Calculated properties

Calculations on chalcopyrite copper indium sulfide with optB88-vdW yield an a-axis lattice constant of 5.572 angstrom and a lattice constant c of 11.234 angstrom. In experiments on it, a = 5.523 Å (chalcopyrite).

Calculations on AgI [F-43m] with B3LYP yield a ΔHf of -0.47 eV per atom. Experiment gives it a formation enthalpy of -14.91 kcal/mol (zinc blende (γ)).

With HSEsol, we obtain for CaGa2O4 [Pna21] an ε∞ of 3.15.

Calculations on orthorhombic iron disilicide with optB86b-vdW yield a Fe spin moment of 0.00 μ_B.